Crystal & Symmetry & System & Method & Remark & Equilibrium activation energy of diffusion by Mo vacancies, from its most stable site (Mo-rich) [eV] & Equilibrium activation energy of diffusion by Mo vacancies, from its most stable site (Si-rich) [eV] \\
\hline
Mo3Si & Pm-3n & dissolved Sb, rich limits set by the pure elements or spontaneous vacancies, ignoring other compounds & RPBE on r2SCAN geometries & the same calculation in r2SCAN missed its lab check; this route is in doubt & 6.04 & 4.00 \\